Computed values

ScInN2(11-20) surface (space group P3m1, #156), 5.3-Å-thick slab by DFT (LDA) => electron affinity 3.61 eV
Bi4SeS5 (space group Pm, #6), two-dimensional crystal, 1-layer-thick film by PBE+D3(BJ) (remark: doubtful) => electron affinity 5.08 eV
InAl4Sb5(11-20) surface (space group R3m, #160), 8.9-Å-thick slab by DFT-PBE => electron affinity 4.00 eV
calcium nitride chloride(11-20) surface (space group P-3m1, #164), 3.6-Å-thick slab by HSE06@PBE => electron affinity 1.69 eV